Simulation summary

transition-state theory on r2SCAN+rVV10 run on amorphous SiO2 with 4.1 OH/nm², reaction O-H* + Ru(cymene)(chd) → O-Ru(chd)(cymene·H)* (Ru(cymene)(chd) = (1,3-cyclohexadiene)(p-cymene)ruthenium) at a full inhibitor layer of bis(dimethylamino)dimethylsilane (bound by SiMe2(NMe2)2 + H* → SiC4H12N* + C2H7N; 2.1 per nm²), less one molecule per cell,, 1.45 nm² supercell, gas pressure 10 Pa (remark: not checked against measurements; one patch of a glass that a learned potential made; the reference layer relaxed to a lower form; the slab has a lower form; with estimated vibrations) finished: log10 A (s⁻¹), reaction from the adsorbed state, 250 °C = 12.2, log10 of the first-order rate constant for reaction of the adsorbed species, in s⁻¹, at 250 °C = -5.8
DFT (PBEsol) run on hcp Ru in P63/mmc, Pt on Ru's site next to a vacancy of Ru, in the lowest form on its migration path (remark: a rival form or path lies close; this method missed its lab check) finished: P_min, lowest principal value of the elastic dipole tensor Pij (P > 0 for expansion) = -6.2 eV, second-largest principal component of the elastic dipole tensor (positive if the defect expands the lattice) = -5.8 eV, highest principal component of the elastic dipole tensor, P_max (positive for expansion of the host) = -4.9 eV
r2SCAN+rVV10 run on Ce-substituted ZrO2 (monoclinic, P21/c) with a Ce cation fraction of 12.5%, in-plane cell vectors of the polar phase's (001) plane scaled by +2% biaxial strain, own orientation of lowest energy, one special quasi-random Zr28Ce4O64 cell (remark: not checked against measurements) finished: shortest axis of the pseudocubic unit cell = 5.203 angstrom, second-longest pseudocubic lattice parameter = 5.215 angstrom, longest pseudocubic lattice parameter = 5.413 angstrom
r2SCAN on HSE06 geometries run on 4H-SiC in No. 186, hydrogen–germanium defect pair (H(i)–Ge(Si)), 4H polytype, charge 0, spin 1/2, on the quasi-cubic site of Si, about Cs symmetry, nucleus: C with 3 Si at 1.87 to 1.90 Å, 1 Ge at 1.96 Å and 1 H at 2.11 Å, 2.11 Å from the atom with the most spin, mean of 2 alike (remark: this charge is never the stable one; in a test radical the isotropic part was over 25% off the all-electron value) finished: ¹³C isotropic hyperfine parameter a_iso = 23.9 MHz, dipolar ¹³C hyperfine coupling constant T (A∥ = a_iso + 2T) = 3.98 MHz
harmonic transition-state theory on RPBE//rev-vdW-DF2 run on loss of one H atom from adsorbed NH3 to the Mo(110) surface, leaving NH2* and H*, at a NH precoverage of 7.1 per nm², 1.12 nm² of surface per periodic cell (remark: the layer has a lower arrangement that the search missed; counts from the reactant's rearranged layer; the search may have missed a lower arrangement of the layer) finished: log10(k_rev/s⁻¹) at 300 °C, per site at unit coverages = 1.1
ωB97M-V/SMD//B3LYP-D4 run on third intermediate in the aqueous cleavage of the Si-O bond of Si(OH)3-OSi(OH)3 (a cluster model of SiO2) by acid hydrolysis with H3O⁺, 4 further explicit waters, etchant at 1 mol/L, associative path; at this point: adduct finished: Wiberg bond order between the central Si and the leaving O = 0.30, net atomic charge of the silicon centre from intrinsic atomic orbitals = 1.90 e, leaving O atom charge (IAO) = -0.86 e
rev-vdW-DF2 run on atomic O on CH2CHCH2-precovered Rh(111) (2.0 CH2CHCH2/nm²), 1.01 nm² of surface per periodic cell finished: nearest surface Rh distance from adsorbate O = 1.99 angstrom
r2SCAN+rVV10 run on amorphous InGaZnO4 with 6.9 OH per nm², surface O atom (bonded to 2 Zn, and to Si of the adsorbate; accepting an H bond from O; 0.8 Å below the adsorbate-free surface's top heavy atom) beside intact adsorbed SiF4, coverage 0.86 per nm² (remark: one small patch, and a learned potential made the glass; the surface is metastable, as it has a lower form; a bond of the surface opens) finished: minimum O–Zn bond length = 2.00 angstrom, length of the longest oxygen–zinc bond = 2.06 angstrom, oxygen–silicon bond distance to the adsorbate = 1.64 angstrom, H···acceptor distance of the hydrogen bond accepted from O = 1.64 angstrom
r2SCAN meta-GGA run on monoclinic HfO2 in P21/c, Nb on Hf's site next to a vacancy of O, on the O site with 3 Hf neighbours at a mean 2.08 Å, net spin 1 μB at charge -2 and 2 μB at charge -3, in a metastable form at charge -2 (remark: the spin is unsure; such energies were too low in their lab check) finished: vertical electron photoionization energy of the defect in charge state -3 = 0.82 eV
r2SCAN+rVV10 + harmonic transition-state theory on rescaled r2SCAN geometries and vibrations run on N1 Zr1 in No. 225, diffusion of interstitial fluorine, F2 pressure of 1 bar, dilute limit assumed, compound phases excluded (remark: not checked against measurements) finished: log₁₀ of the permeability Φ (atoms m⁻¹ s⁻¹) at 400 °C = 6.2, log₁₀ of the permeability Φ (atoms m⁻¹ s⁻¹) at 800 °C = 10.6
HSE06 + transition-state theory with a kT/h prefactor run on O vacancy in the vicinity of the a-In3GaZn2O8/a-Al2O3 interface, 1.4 Å into the amorphous Al2O3 from interface 2, total charge +2, reaction: H in the O vacancy + H on a nearby anion → the vacancy + H2 (remark: one path at one site in one model; the reactants have a lower arrangement; not checked against measurements) finished: log10 kf (kf in s⁻¹, ZPE-corrected) at 125 °C = -1.9, log10 kf (kf in s⁻¹, ZPE-corrected) at 400 °C = 4.4
PBEsol + dilute-defect thermodynamics run on Pd2 Si1 in No. 189, silicon antisite on the palladium site (Si(Pd)), 3g Wyckoff site of Pd (remark: not checked against measurements; the crystal distorts easily, so it may depend on the cell; may depend on the cell's size) finished: effective defect formation energy in the stoichiometric compound at low temperature = 2.10 eV